r²SCAN+SOC predicts that cubic intermetallic Sc3Cu3Bi4 (I-43d, #220) has a VB spin splitting of 0.00 meV and a conduction-band spin splitting of 6 meV.
r²SCAN+SOC gives monoclinic AsO4Y (P21/c, #14) a VB spin splitting of 0.00 meV, an α (VB spin splitting) of 0.00 eV Å, a conduction-band spin splitting of 0.00 meV and a k-linear conduction-band spin-splitting coefficient of 0.00 eV Å.
r²SCAN+SOC predicts that tetragonal AgFr5O2Po (P4/mmm, #123) has a VB spin splitting of 0.00 meV, an α (VB spin splitting) of 0.00 eV Å, a conduction-band spin splitting of 0.00 meV and a k-linear conduction-band spin-splitting coefficient of 0.00 eV Å.
r²SCAN+SOC gives orthorhombic ClLiO4 (Pnma, #62) a VB spin splitting of 0.00 meV, an α (VB spin splitting) of 0.00 eV Å, a conduction-band spin splitting of 0.00 meV and a k-linear conduction-band spin-splitting coefficient of 0.00 eV Å.
r²SCAN+SOC gives tetragonal Rb2YbMgSb2 (rubidium ytterbium magnesium antimonide) (P-4m2, #115) a VB spin splitting of 30 meV, a conduction-band spin splitting of 0.00 meV and a k-linear conduction-band spin-splitting coefficient of 0.08 eV Å.
r²SCAN+SOC predicts that ZnBeO2 (I-42d) has a VB spin splitting of 0.00 meV and a conduction-band spin splitting of 0.00 meV.
r²SCAN+SOC gives monoclinic Na2CaCeSe4 (sodium calcium cerium selenide) (P2/m, #10) a VB spin splitting of 0.00 meV, an α (VB spin splitting) of 0.00 eV Å, a conduction-band spin splitting of 0.00 meV and a k-linear conduction-band spin-splitting coefficient of 0.00 eV Å.
r²SCAN+SOC gives tetragonal As4SiSr4 (P42/nmc, #137) a VB spin splitting of 0.00 meV, an α (VB spin splitting) of 0.00 eV Å, a conduction-band spin splitting of 0.00 meV and a k-linear conduction-band spin-splitting coefficient of 0.00 eV Å.
r²SCAN+SOC predicts that RbAuF6 (R-3) has a VB spin splitting of 0.00 meV, an α (VB spin splitting) of 0.00 eV Å, a conduction-band spin splitting of 0.00 meV and a k-linear conduction-band spin-splitting coefficient of 0.00 eV Å.
r²SCAN+SOC predicts that orthorhombic MgZnTe2 (magnesium zinc telluride) (Pmc21, #26) has a VB spin splitting of 0.00 meV, an α (VB spin splitting) of 0.06 eV Å, a conduction-band spin splitting of 0.00 meV and a k-linear conduction-band spin-splitting coefficient of 0.18 eV Å.
r²SCAN+SOC gives triclinic Li3WO4 (lithium tungsten oxide) (P-1, #2) a VB spin splitting of 0.00 meV, an α (VB spin splitting) of 0.00 eV Å, a conduction-band spin splitting of 0.00 meV and a k-linear conduction-band spin-splitting coefficient of 0.00 eV Å.
r²SCAN+SOC gives monoclinic Al2H4O9Si2 (Cc, #9) a VB spin splitting of 0.00 meV and a conduction-band spin splitting of 0.00 meV.
r²SCAN+SOC predicts that orthorhombic Br4ClCs5 (Immm, #71) has a VB spin splitting of 0.00 meV, an α (VB spin splitting) of 0.00 eV Å, a conduction-band spin splitting of 0.00 meV and a k-linear conduction-band spin-splitting coefficient of 0.00 eV Å.
r²SCAN+SOC predicts that triclinic Ag6F2SSe (P1, #1) has a VB spin splitting of 32 meV, a conduction-band spin splitting of 0.00 meV and a k-linear conduction-band spin-splitting coefficient of 0.17 eV Å.
r²SCAN+SOC predicts that trigonal CsRbHfCl6 (cesium rubidium hafnium chloride) (P-31c, #163) has a VB spin splitting of 0.00 meV, an α (VB spin splitting) of 0.00 eV Å, a conduction-band spin splitting of 0.00 meV and a k-linear conduction-band spin-splitting coefficient of 0.00 eV Å.
r²SCAN+SOC predicts that monoclinic C9H11Cl2NO2 (C2/m, #12) has a VB spin splitting of 0.00 meV, an α (VB spin splitting) of 0.00 eV Å, a conduction-band spin splitting of 0.00 meV and a k-linear conduction-band spin-splitting coefficient of 0.00 eV Å.